According to optB88-vdW//rev-vdW-DF2, the reaction Cu(hfac)(vtms)* → Cu(vtms)* + hfac* on Al-terminated θ-CuAl2(001) precovered with 1.6 hfac per nm² (1.83 nm² cell, hfac: hexafluoroacetylacetonate, vtms: vinyltrimethylsilane, SiC5H12) (remark: the same calculation in rev-vdW-DF2 missed its lab check on clean surfaces' barriers; the surface itself rearranges; the layer rearranges into a higher form than its reference, and a lower one may exist) has an activation barrier from the adsorbed reactant of 0.99 eV.